CaLiAuAl (space group Cmc2₁, #36), on the lattice of CaMgAuAl by r²SCAN+SOC => calculated band gap 0.0 eV
Ti₂Fe₃P₂ (space group R3m, #160), on the lattice of Ti2Ru3P2 by hybrid DFT (HSE06) => calculated band gap 1.5 eV
TaCo₂Al (space group Fm3̄m, #225), -1.5% biaxial strain in the (001) plane by PBEsol+DMFT => calculated band gap 0.0 eV
SnSiGe₂ (space group Fmm2, #42), +4.5% biaxial strain in the (010) plane by hybrid DFT (HSE06) => calculated band gap 0.0 eV
Ge3S5Se (space group Cm), +1% biaxial strain in the (001) plane by DSH => calculated band gap 1.3 eV
In3Ga2AsP4 (space group R3m) by hybrid DFT (HSE06) => calculated band gap 0.9 eV
FeSbS (space group Pmn2₁, #31) by hybrid DFT (HSE06) => calculated band gap 0.0 eV
beta-cobalt aluminide, +1% biaxial strain in the (111) plane by HSE03 => calculated band gap 0.0 eV; vs expt.: unstrained CoAl (Pm-3m): band gap 0 eV (metallic, no gap)
VMnAl₂ (space group F4̄3m, #216) by hybrid DFT (HSE06) => calculated band gap 0.5 eV
beta-SeO2 (space group Pmc21), +1.6% biaxial strain in the (001) plane by evGW@r²SCAN => calculated band gap 6.2 eV
CsCd₄P₃ (space group P4/mmm, #123) by hybrid DFT (HSE06) => calculated band gap 1.0 eV
CsIrS₂ (space group R3m, #160) by GW (G₀W₀@r²SCAN) => calculated band gap 2.2 eV
AlZrZn₂ (space group P4/mmm, #123) by WC => calculated band gap 0.0 eV
ZrSeTe (space group C2/m, #12) by r²SCAN+rVV10+SOC => calculated band gap 0.0 eV
BiSb₃S₄F₄ (space group Pm, #6) by DD-RSH-CAM => calculated band gap 2.4 eV
Ga₂NSb (space group Pmc2₁, #26), +2.4% uniaxial strain along [100] by hybrid DFT (HSE06) => calculated band gap 0.0 eV
PdAlO₂ (space group P6₃/mmc, #194) by hybrid DFT (HSE06) => calculated band gap 0.0 eV
Ra₂LaMoO₆ (space group Fm3̄m, #225), -1.5% biaxial strain in the (001) plane by r²SCAN+SOC => calculated band gap 0.0 eV
caesium hexafluorotitanate (Cs₂TiF₆) (space group Fm3̄m, #225) by DFT (PBEsol) => calculated band gap 5.1 eV
In₂Sc₃P₅ (space group C2/m, #12) by HSE12s => calculated band gap 0.0 eV
MoNbW₂C₂ (space group Pm, #6) by DFT (PBEsol) => calculated band gap 0.0 eV
NbRhAl₂ (space group P4/mmm, #123) by DFT (PBEsol) => calculated band gap 0.0 eV
In₂Al₂PSb₃ (space group P3m1, #156), on the lattice of In2Al2PAs3 by TASK => calculated band gap 0.2 eV
Li₆PO₅Cl (space group F4̄3m, #216) by HLE16 => calculated band gap 7.0 eV
YAgSSe (space group R3̄m, #166) by RS-DDH => calculated band gap 2.4 eV
Au₈Sn (space group I4/mmm, #139) by hybrid DFT (HSE06) => calculated band gap 0.0 eV
B19 TiPd (space group Pmma, #51) by HISS => calculated band gap 0.0 eV
SrCaCu2As2 (space group P-3m1) by optB86b-vdW+U => calculated band gap 0.0 eV
Sr₅MgS₆ (space group C2/m, #12), -1.2% uniaxial strain along [010] by DD-r²SCANH => calculated band gap 4.3 eV
HfTi4MoN6 (space group P4/mmm) by optB88-vdW => calculated band gap 0.0 eV
SrH₂PbO₂BrCl (space group Cm, #8), +2% uniaxial strain along [100] by DFT (r2SCAN) => calculated band gap 3.7 eV
Al₃PSb₂ (space group Imm2, #44) by PBE0-1/3+SOC => calculated band gap 2.5 eV